Simulation summary

formula; case; functional; remark; result
bcc Mo(110) / one sheet of graphene / fcc Cu(111) junction; listed from the bottom up, matched at 7:9:9 surface cells, strained by up to 2.4%, each crystal's close-packed rows turned from the last one's by 6° then 0°, taking the sheet's zigzag rows; vdW-DF-cx; "the same calculation in r2SCAN missed its lab check; an idealized interface"; "work of adhesion (between the lower Mo and the graphene) 1.68 J/m²; work of adhesion (between the graphene and the upper Cu) 0.63 J/m²"
fcc Rh(001) / fcc Ir(001) interface; listed from the bottom up, strained by up to 0.6%, close-packed rows parallel; RPBE; "the same calculation in r2SCAN missed its lab check; an idealized interface"; work of adhesion of Ir on Rh 4.88 J/m^2
fcc Cu(111) / D022 Al3Ta(112) junction; listed from the bottom up, matched at 15:3 surface cells, strained by up to 2.4%, each crystal's close-packed rows turned from the last one's by 11°; RPBE; "the same calculation in r2SCAN missed its lab check; an idealized interface"; Cu/Al₃Ta work of adhesion, Cu lower and Al₃Ta upper 2.29 J/m^2
the bcc Mo(110) / 4 atomic planes of bcc Ta(110) / hcp Ru(0001) junction; listed from the bottom up, matched at 5:5:6 surface cells, strained by up to 2.6%, each crystal's close-packed rows turned from the last one's by 0° then 19°; RPBE; "the same calculation in r2SCAN missed its lab check; an idealized interface"; "work of adhesion (between the lower Mo and the Ta) 5.25 J/m²; work of adhesion between the tantalum and the upper ruthenium 4.36 J/m^2"
the bcc Nb(110) / fcc Ir(111) junction; listed from the bottom up, matched at 5:6 surface cells, strained by up to 0.6%, each crystal's close-packed rows turned from the last one's by 19°; DFT-r2SCAN; "this method missed its lab check; an idealized interface"; work of adhesion of Ir on Nb 5.29 J/m^2
fcc-Ir(111)/C11b-MoSi₂(110) interface; listed from the bottom up, matched at 3:1 surface cells, strained by up to 2.2%, close-packed rows parallel; DFT-PBEsol; "the same calculation in r2SCAN missed its lab check; an idealized interface"; Ir/MoSi₂ work of adhesion, Ir lower and MoSi₂ upper 4.87 J/m^2
the coincidence interface of Rh(111) with N-terminated wurtzite AlN(000-1); matched at 4:3 surface cells, rotated by 30°, AlN strained by -0.1% and -0.1%; r2SCAN+rVV10; "the same calculation in r2SCAN missed its lab check; an idealized interface"; work of adhesion of the interface 3.76 J/m^2
15 atomic planes of B1 TaN(111), Ta-terminated, between CsCl-type NiAl(110) electrodes; listed from the bottom up, matched at 8:11:8 surface cells, strained by up to 2.4%, each crystal's close-packed rows turned from the last one's by 8° then 8°; RPBE; "the same calculation in r2SCAN missed its lab check; an idealized interface; a layer is distorted or partly rebuilt; a lower structure may exist"; adhesive work between TaN and the NiAl above it 3.45 J/m^2
the fcc Cu(111) / Mo-terminated A15 Mo3Si(001) junction; listed from the bottom up, matched at 17:4 surface cells, strained by up to 1.9%, each crystal's close-packed rows turned from the last one's by 7°; DFT-PBEsol; "the same calculation in r2SCAN missed its lab check; an idealized interface; a lower structure may exist"; Cu/Mo₃Si work of adhesion, Cu lower and Mo₃Si upper 3.83 J/m^2
bcc Mo/CsCl-type RhAl interface with contact planes Mo(110)//RhAl(110); listed from the bottom up, matched at 4:2 surface cells, strained by up to 2.9%, close-packed rows parallel; RPBE; "the same calculation in r2SCAN missed its lab check; an idealized interface"; Mo/RhAl work of adhesion, Mo lower and RhAl upper 3.81 J/m^2
the hcp Ru(0001) / 4 atomic planes of rock-salt HfN(001) / hcp Ru(0001) junction; listed from the bottom up, matched at 5:3:5 surface cells, strained by up to 2.3%, each crystal's close-packed rows turned from the last one's by 14° then 14°; DFT-PBEsol; "the same calculation in r2SCAN missed its lab check; an idealized interface"; interfacial adhesion energy of the top Ru on HfN 2.67 J/m^2
C11b WSi2(110) / 4 atomic planes of rock-salt TiN(001) / C11b WSi2(110) junction; listed from the bottom up, matched at 6:12:6 surface cells, strained by up to 2.3%, each crystal's close-packed rows turned from the last one's by 3° then 3°; DFT-r2SCAN; "this method missed its lab check; an idealized interface"; adhesive work between TiN and the WSi₂ above it 1.38 J/m^2
CsCl-type RuAl(110) / 4 atomic planes of hcp Ru(0001) / CsCl-type RuAl(110) junction; listed from the bottom up, matched at 5:10:5 surface cells, strained by up to 3.2%, close-packed rows parallel; RPBE; "the same calculation in r2SCAN missed its lab check; an idealized interface"; work of adhesion of the interface between Ru and the upper RuAl 3.90 J/m^2
the fcc Ir(111) / CsCl-type RuSi(110) junction; listed from the bottom up, matched at 13:7 surface cells, strained by up to 1%, close-packed rows parallel; DFT-r2SCAN; "this method missed its lab check; an idealized interface"; Ir/RuSi work of adhesion, Ir lower and RuSi upper 3.87 J/m^2
face-centred cubic Ir(111) contact with a 4-atomic-layer hexagonal close-packed Re(0001) interlayer; listed from the bottom up, strained by up to 1%, close-packed rows parallel, the two leads aligned; DFT-r2SCAN; "this method missed its lab check; an idealized interface"; work of adhesion between the rhenium and the upper iridium 6.12 J/m^2
coincidence interface of Cu(111) with β-Si3N4(0001); matched at 9:1 surface cells, rotated by 0°, Si3N4 strained by -0.3% and -0.3%; DFT-r2SCAN; "this method missed its lab check; an idealized interface"; "work of adhesion of the interface 2.17 J/m^2; W_sep, each face keeping its interfacial atoms 2.74 J/m^2"
bcc Mo(110) / R-3m CaSi2(11-20) junction; listed from the bottom up, matched at 10:1 surface cells, strained by up to 1.4%, each crystal's close-packed rows turned from the last one's by 1°; DFT-r2SCAN; "this method missed its lab check; an idealized interface"; Mo/CaSi₂ work of adhesion, Mo lower and CaSi₂ upper 2.77 J/m^2
the CsCl-type RhAl(110) / 4 atomic planes of bcc Ta(110) / CsCl-type RhAl(110) junction; listed from the bottom up, matched at 4:6:4 surface cells, strained by up to 2.7%, each crystal's close-packed rows turned from the last one's by 16° then 16°; DFT-r2SCAN; "this method missed its lab check; an idealized interface"; work of adhesion of the interface between Ta and the upper RhAl 4.08 J/m^2
bcc Mo(110)/fcc Ir(111) interface; the lowest in energy of 3 small samples, listed from the bottom up, matched at 14:15 surface cells, strained by up to 1.1%, each crystal's close-packed rows turned from the last one's by 11°, with about 50% of the atoms exchanged at random between the two interfacial planes; DFT-PBEsol; "the same calculation in r2SCAN missed its lab check; the mixing is imposed, and needn't be stable"; work of adhesion W_ad of the Mo (lower)/Ir (upper) interface, including the energy of unmixing 6.03 J/m^2
fcc Rh(111) / one sheet of 2H-MoS2 / fcc Rh(111) junction; listed from the bottom up, matched at 4:3:4 surface cells, strained by up to 1.3%, each crystal's close-packed rows turned from the last one's by 30° then 30°, the two leads twinned, taking the sheet's zigzag rows; rev-vdW-DF2; "the same calculation in r2SCAN missed its lab check; an idealized interface"; work of adhesion (between the 2H-MoS2 and the upper Rh) 1.49 J/m²
Cu(111) (A1)/PtSi(010) (MnP prototype) heterojunction; listed from the bottom up, matched at 24:4 surface cells, strained by up to 1.2%, each crystal's close-packed rows turned from the last one's by 8°; RPBE; "the same calculation in r2SCAN missed its lab check; an idealized interface"; Cu/PtSi work of adhesion, Cu lower and PtSi upper 1.79 J/m^2
fcc Rh(111) / 4 atomic planes of CsCl-type NiAl(110) / fcc Rh(111) junction; listed from the bottom up, matched at 13:7:13 surface cells, strained by up to 1%, close-packed rows parallel, the two leads twinned; DFT-PBEsol; "the same calculation in r2SCAN missed its lab check; an idealized interface"; interfacial adhesion energy of the top Rh on NiAl 4.34 J/m^2
hcp ruthenium(0001) / MnP-structured PdSi(010); listed from the bottom up, matched at 16:3 surface cells, strained by up to 1.6%, each crystal's close-packed rows turned from the last one's by 9°; DFT-PBEsol; "the same calculation in r2SCAN missed its lab check; an idealized interface; a lower structure may exist"; Ru/PdSi work of adhesion, Ru lower and PdSi upper 3.87 J/m^2
bcc W(110)/N-terminated rocksalt TiN(111)/bcc W(110) heterostructure with a TiN thickness of 11 atomic planes; listed from the bottom up, matched at 10:9:10 surface cells, strained by up to 1.3%, close-packed rows parallel; DFT-r2SCAN; "this method missed its lab check; an idealized interface"; interfacial adhesion energy of the top W on TiN 4.41 J/m^2
the hcp Ru(0001) / Mo-terminated W5Si3-type Mo5Si3(110) junction; listed from the bottom up, matched at 16:3 surface cells, strained by up to 1.3%, each crystal's close-packed rows turned from the last one's by 9°; DFT-PBEsol; "the same calculation in r2SCAN missed its lab check; an idealized interface; a lower structure may exist"; Ru/Mo₅Si₃ work of adhesion, Ru lower and Mo₅Si₃ upper 5.16 J/m^2
bcc Mo(110) / Zr-terminated CuAl2-type Zr2Si(110) junction; listed from the bottom up, matched at 10:3 surface cells, strained by up to 1.5%, close-packed rows parallel; RPBE; "the same calculation in r2SCAN missed its lab check; an idealized interface"; Mo/Zr₂Si work of adhesion, Mo lower and Zr₂Si upper 3.59 J/m^2
Ru(0001) under a methylated silica monolayer that faces it with 4 hydroxyl groups per Si8O12 cell; a model of a low-k dielectric; RPBE+D4; "not checked against measurements; an idealized interface; its dispersion energy is unsure"; work of adhesion of the interface 0.374 J/m^2
fcc Cu(111) / Sc-terminated C15 Al2Sc(111) junction; listed from the bottom up, matched at 4:1 surface cells, strained by up to 2.8%, close-packed rows parallel; RPBE; "the same calculation in r2SCAN missed its lab check; an idealized interface"; Cu/Al₂Sc work of adhesion, Cu lower and Al₂Sc upper 2.40 J/m^2
fcc-Rh(111)/C11b-WSi₂(110) interface; listed from the bottom up, matched at 3:1 surface cells, strained by up to 1.7%, close-packed rows parallel; DFT-r2SCAN; "this method missed its lab check; an idealized interface; it has moments that may be an artifact"; Rh/WSi₂ work of adhesion, Rh lower and WSi₂ upper 4.84 J/m^2
coincidence interface of tetragonal MoSi2(110) with Ta-terminated WC-type TaN(0001); matched at 4:9 surface cells, rotated by 0.1°, TaN strained by 2.8% and 2.5%; DFT-PBEsol; "the same calculation in r2SCAN missed its lab check; an idealized interface"; work of adhesion of the interface 4.80 J/m^2
the MnP-type NiSi(010) / 4 atomic planes of bcc Ta(110) / bcc W(110) junction; listed from the bottom up, matched at 3:11:12 surface cells, strained by up to 0.9%, each crystal's close-packed rows turned from the last one's by 7° then 29°; DFT-r2SCAN; "this method missed its lab check; an idealized interface; a lower structure may exist"; "work of adhesion (between the lower NiSi and the Ta) 4.19 J/m²; work of adhesion between the tantalum and the upper tungsten 5.05 J/m^2"
hcp Ru(0001) / 7 atomic planes of N-terminated rock-salt TaN(111) / hcp Ru(0001) junction; listed from the bottom up, matched at 4:3:4 surface cells, strained by up to 0.3%, each crystal's close-packed rows turned from the last one's by 30° then 30°; DFT-r2SCAN; "this method missed its lab check; an idealized interface"; interfacial adhesion energy of the top Ru on TaN 1.72 J/m^2